Calculated properties

Task: estimate the r2SCAN meta-GGA result for dolomite-type B2O6SnSr.
Answer: elongation of the equilibrium crystal habit 1, Wulff shape flatness 1.06, percentage area of the main crystallographic form in the equilibrium habit 44 %, Wulff-shape surface energy Σγ_hkl A_hkl/ΣA_hkl 0.88 J/m², formation energy ΔE_f for a 5 nm crystallite -2.538 eV/atom and sphericity of the Wulff shape 0.911

Q: What does vdW-DF3-opt2 give for NbS4Se2Ta2 [Cmcm, orthorhombic]?
A: The average volume per atom is 19.8 Å³ per atom.

Task: estimate the r2SCAN meta-GGA result for a N self-interstitial (N(i)) in tantalum aluminum nitride (Ta3Al2N) [P4132, cubic].
Answer: N binding energy (one added atom) -0.60 eV, volume change on inserting one N atom 9.9 Å^3 and M_tot(host cell + one N atom) − M_tot(host cell) 0.00 Bohr magnetons

Q: What does DD-RSH-CAM with spin-orbit coupling give for magnesium indium sulfide (MgIn2S4) [P4122, tetragonal]?
A: The calculated DD-RSH-CAM minimum direct gap minus fundamental gap is 0.12 eV.

Task: estimate the DFT (PBEsol) result for the Ti-Ta compound TiTa8 [I4/mmm, tetragonal].
Answer: formation energy per atom 0.02 eV/atom

Q: What does DFT (PBEsol) give for the (0001) surface of Zr3Ti2Si3 [P63/mcm]?
A: The E_vac − E_F is 3.47 eV.

Task: estimate the optB86b-vdW result for calcium tin telluride (CaSn3Te4) [Pm-3m, cubic].
Answer: density 5.88 g/cm3

Q: What does r2SCAN meta-GGA give for Cu16Fe7InSn8Se32 [I-42m]?
A: The average volume per atom is 23.2 Å³ per atom.

Task: estimate the an optimally tuned hybrid (PBE-based) result for Cu2SiTe3 [Cc, monoclinic].
Answer: tuned short-range exact-exchange admixture 24.5 % and position variance ⟨r²⟩ − ⟨r⟩² of the tuning Wannier function 5.00 Å²

Task: estimate the r2SCAN meta-GGA result for the (10-1) surface of YZr2N3 [C2/m].
Answer: r2SCAN molecular adsorption energy of CH4 -0.14 eV

Task: estimate the HSE06+D3 result for Ge3SSe2 [C2/m, monoclinic].
Answer: average volume per atom 20.3 Å³ per atom

Q: What does r2SCAN+U give for schafarzikite-type NiO4Sb2?
A: The largest atomic magnetic moment is 1.70 Bohr magnetons, the saturation magnetic polarisation J_s is 0.00 T and the E(lowest non-FM order) − E(FM) is -6 meV per magnetic atom.

Task: estimate the derived from HSE06, and from the study of doping limits (r2SCAN+rVV10, against HSE06's band edges) result for magnesium tetraboride (MgB4) [Pnma, orthorhombic].
Answer: width of the Fermi-level window between the doping limits 2.45 eV

Q: What does r2SCAN meta-GGA give for GdMgTl2 [P4/mmm]?
A: The γ (most stable face and termination) is 0.51 J/m² and the work function of the most stable termination of the lowest-energy surface is 3.73 eV.

Task: estimate the HSE06 hybrid DFT result for wolframite-type manganese(II) tungstate.
Answer: calculated minimum direct energy gap 3.18 eV and calculated band-gap energy (incl. SOC) 3.06 eV

Q: What does r2SCAN meta-GGA give for lanthanum holmium silicide (LaHo2Si4) [Immm, orthorhombic] (remark: 4f moments left out)?
A: The magnetic moment per atom is 0.00 μ_B/atom.

Task: estimate the HSE06 hybrid DFT result for AgBSe2 [I-42d, tetragonal].
Answer: average volume per atom 19.1 Å³ per atom

Task: estimate the r2SCAN meta-GGA result for the (211) surface plane of dihafnium nitride (Hf2N) [Pnnm, orthorhombic].
Answer: E_vac − E_F 3.29 eV

Task: estimate the r2SCAN+rVV10, against HSE06's band edges result for a H interstitial (H(i)) in F2N5PS3 [R3m, rhombohedral].
Answer: distance of the deepest charge transition level from the closer band edge 1.73 eV, depth of the donor charge transition level from the CBM 1.73 eV, acceptor level position above E_v 3.12 eV and E_f(H_i⁺, E_F = E_VBM) -1.43 eV

Task: estimate the r2SCAN meta-GGA result for hafnium vanadium oxide (Hf15VO32) [Im-3m, cubic] (remark: the magnetic order is undecided).
Answer: largest atomic magnetic moment 0.94 Bohr magnetons and saturation magnetic polarisation J_s 0.02 T

Task: estimate the r2SCAN meta-GGA result for In3GaO6 [R-3].
Answer: ion-clamped dielectric constant (r²SCAN) 4.24

Task: estimate the r2SCAN+rVV10 result for Sc2NiSi [P21/m].
Answer: density 4.23 g/cm3, decomposition energy ΔE_d (compound minus competing phases) 40 meV/atom, cohesion energy 5.25 eV/atom and DOS at the Fermi level 0.19 per eV per atom

Q: What does r2SCAN meta-GGA give for the (301) surface plane of skutterudite Ru4Sb12Sr?
A: The surface energy is 0.96 J/m².

Q: What does HSE06 hybrid DFT give for Tl2SrO2 [R-3m]?
A: The calculated minimum direct energy gap is 2.62 eV.